First-principles data

1. iridium (111) surface with a quarter of its top-layer atoms replaced by silver: RPBE (remark: the added element's arrangement is assumed) workfunction 5.1 eV
2. elemental ruthenium (Ru) (P63/mmc), (30-31) face, unreconstructed, terrace ending in a close pair of planes, vicinal to (10-10), second lowest-energy edge termination in PBEsol, whose least coordinated atom is Ru with 6 neighbours: RPBE on rescaled PBEsol geometries (remark: not checked against measurements) workfunction 4.3 eV [expt.: Ru (hcp, P63/mmc): work function = 4.71 eV (298 K)]